Computed values

We ran BEEF-vdW on rev-vdW-DF2 geometries on an ordered monolayer of the alcohol C4H10O (R-OH → RO* + H*, R = butyl, H* on a surface anion) on adsorbate-free GaN(10-10) (remark: this kind of calculation missed its lab check) and found that its packing density with the lowest energy per molecule (out of 2.43, 3.04 and 4.06) is 3.04 molecules/nm².
When an ordered monolayer of the alkyne C10H18 (R-C≡CH → RCC* + ½ H2, R = octyl) on bare Ni(111) is calculated with BEEF-vdW on rev-vdW-DF2 geometries (remark: this kind of calculation missed its lab check), the packing density with the lowest energy per molecule (out of 3.85, 4.81 and 5.5) is 4.81 molecules/nm².